Computed values

formula & symmetry & case & functional & mean tensile surface stress (τ_11 + τ_22)/2 [N/m] \\
\hline
AgHg2AlS4 & I-42m & (001) surface, ending in half a plane of Hg over 2 S & r2SCAN & 0.1 \\